Computed values

[AM05] Cd2BeSSe2 in P3m1 (remark: doubtful: it includes the strain energy of another functional's geometry): formation energy from the elements = -0.6 eV per atom